H atom transfer from adsorbed CH₂CHCHC to the Si-terminated C54-TiSi₂(111) surface, leaving CHCHCHC* by harmonic transition-state theory on rev-vdW-DF2 (remark: this method missed its lab check on barriers; the surface itself rearranges) => lg(k_fwd/s⁻¹) at 200 °C 6.1, lg(k_fwd/s⁻¹) at 300 °C 7.4, lg(k_fwd/s⁻¹) at 400 °C 8.3, lg(k_rev/s⁻¹) at 300 °C, site-normalised, unit coverages 7.8